Calculated properties

formula  space group  functional  result
Pd6Ge2As  P-62m, hexagonal  r²SCAN  g(E_F) 0.18 per eV per atom
Tl2SrPuS4  P2/m  r2SCAN+rVV10  electron density-of-states effective mass 7.0 m₀; 300 K effective density of conduction-band states N_C 4.6e+20 cm⁻³; E(next same-spin CB) − E(lowest CB) 0.04 eV; effective mass of a hole (m*_h) 0.70 m₀; density-of-states mass m_d* for holes 0.77 m₀; effective density of states for holes at room temperature 1.7e+19 cm⁻³